## Ti5WO13 (P21/c, #14)
DFT-HSE06 results
volume: 11 Å³ per atom

## CuAu-ordered GaAlAs2 (P-4m2, #115)
r2SCANh results
remark: without LO-TO splitting
highest zone-center phonon: 379 cm⁻¹

## Cu2Be13Te14 (R3m, #160)
r2SCAN+rVV10 results
magnetic moment: 0.0 μB per atom

## RaSiO3 (P212121, #19), temperature: 300
Boltzmann equation in r2SCAN results
mean width of the phonons, as a share of their frequency, at 300 K by the Boltzmann equation in r2SCAN: 21.86 %

## ZnBe4O5 (P21, #4)
DFT-r2SCAN results
formation energy: -2.7 eV per atom

## KIn4(PF6)4I (I4, #79)
r2SCAN+rVV10 results
shear modulus: 5 GPa
Young's modulus: 14 GPa

## In2Ga5Sb3Te6 (F222, #22)
DFT-HSE06 results
formation energy: -0.3 eV per atom

## FePdPtScO6 (Cccm, #66)
r2SCAN+U results
largest atomic moment: 3.97 μB
magnetisation: 0.00 T
lead of parallel spins over the best other order: -10.1 meV per magnetic atom

## Pd4ZnAl3 (I4/mmm, #139), (114) surface plane
DFT-r2SCAN results
work function: 4.8 eV

## Al3SiP2ON7 (Pm, #6)
DFT-r2SCAN results
electronic permittivity by r2SCAN: 3.82

## Tl2Ta2Si3O12 (P213, #198)
DFT-r2SCAN results
calculated band gap: 4.5 eV

## ZnGaAlSiAs4 (I-4, #82)
HSEsol results
magnetic moment: 0.0 μB per atom